First-principles data

When Al at the Sn position in cassiterite (SnO$_{2}$) (charge +1, spin 1, about C1 symmetry, nucleus: Sn with 6 O at 2.06 to 2.08 Å, 4.67 Å from the atom with the most spin) is calculated with PBEsol on HSE06 geometries (remark: not a gapped ground state in this method; the isotropic part lacks core polarization), the Fermi contact term of the ¹¹⁹Sn hyperfine interaction is 18.8 MHz and the anisotropic part (A∥ − a)/2 of the ¹¹⁹Sn hyperfine interaction is -0.47 MHz.